Computed values

* C-doped polar orthorhombic Hf₀.₅Zr₀.₅O₂ (Pca2₁) with C on 3.12% of cation sites, cell and ions relaxed to zero stress, single Zr₁₆Hf₁₅CO₆₄ SQS cell: r2SCAN+rVV10 average Bader charge of C 2.36 e, average Bader charge of Hf 2.73 e, average Bader charge of Zr 2.69 e, average Bader charge of O -1.35 e